Simulation summary

formula; symmetry; method; remark; energy of mixing from CdZnTe2 and CdZnSe2 in the P-4m2 structure [meV/atom]
ordered Cd0.5Zn0.5Te0.75Se0.25; Fmm2, no. 42; PBE+D3; doubtful: it includes the strain energy of another functional's geometry; 8.307